Simulation summary

LAK on r2SCAN geometries run on amorphous InGaZnO₄, O atom (bonded to 2 In and 1 Ga; 3.79 Å from the defect) at an O vacancy holding two H (charge +2; as one H on metal and a hydroxyl; the missing O was bonded to 3 In; nearest metals In at 2.0 Å, In at 2.1 Å, In at 2.3 Å, Zn at 3.1 Å and In at 3.2 Å) (remark: such values missed their lab check; a learned potential made the glass) finished: quadrupole coupling C_Q of ¹⁷O = 5.47 MHz